{"compound": "orthorhombic Cu3Sn (001)/TiSi2 (001) (Cmcm) interface", "method": "r2SCAN+rVV10", "work of separation [J/m²]": 2.05, "shortest distance across [Å]": 2.33, "contact potential [eV]": 0.02}
{"compound": "Nb (110) deposited on Ta2C (0001)", "method": "r2SCAN+rVV10", "work of separation [J/m²]": 5.42, "work of adhesion (at most twice the metal's surface energy) [J/m²]": 4.96, "contact angle [degrees]": 0, "spacing [Å]": 2.44}
{"compound": "bcc Ta (110)/orthorhombic PdSe2 (001) interface", "method": "r2SCAN+rVV10", "remark": "this method failed a lab check: work of separation", "work of separation [J/m²]": 3.09}
{"compound": "β-W (100)/CsCl-type ThTe (110) interface", "method": "r2SCAN+rVV10", "work of separation [J/m²]": 3.01, "shortest distance across [Å]": 2.80, "contact potential [eV]": 2.52}
{"compound": "hexagonal WN (10-10)/tetragonal InPS4 (100) interface", "method": "r2SCAN+rVV10", "remark": "this method failed a lab check: work of separation", "work of separation [J/m²]": 0.23}
{"compound": "Fd-3m SrPd2(111) on R-3m GaGeTe(0001)", "method": "r2SCAN+rVV10", "remark": "this method failed a lab check: work of separation", "work of separation [J/m²]": 0.99}
{"compound": "Zr (0001) deposited on BaO-terminated BaSnO3 (001)", "method": "r2SCAN+rVV10", "remark": "this method failed its lab check", "work of separation [J/m²]": 1.47, "work of adhesion (at most twice the metal's surface energy) [J/m²]": 1.47, "contact angle [degrees]": 104}
{"compound": "Fm-3m TiN(100) on Pbam PbZrO3(001)", "method": "r2SCAN+rVV10", "remark": "this method failed a lab check: work of separation", "work of separation [J/m²]": 2.45}
{"compound": "hexagonal V2AlC (0001)/rhombohedral Ga2O3 (0001) interface", "method": "r2SCAN+rVV10", "remark": "this method failed a lab check: work of separation", "work of separation [J/m²]": 3.02}
{"compound": "I4/mmm TiH2(101) on I41/amd Sn(100)", "method": "r2SCAN+rVV10", "work of separation [J/m²]": 1.39, "shortest distance across [Å]": 2.51, "contact potential [eV]": -0.09}
{"compound": "cubic TiC (100)/tetragonal SnO (001) interface", "method": "r2SCAN+rVV10", "remark": "this method failed a lab check: work of separation", "work of separation [J/m²]": 0.44}
{"compound": "P42/mnm MgF2(110) on F-43m ScPdSb(110)", "method": "r2SCAN+rVV10", "work of separation [J/m²]": 1.25, "shortest distance across [Å]": 2.06, "interface dipole [eV]": 0.12}